Hf2NbTe in P4/mmm, no. 123
functional: r2SCAN
Hf 5d PDOS at E_F (states/eV/Hf atom): 0.61
Nb 4d PDOS at E_F (states/eV/Nb atom): 0.84
Te 5s PDOS at E_F (states/eV/Te atom): 0.057
Te 5p PDOS at E_F (states/eV/Te atom): 0.097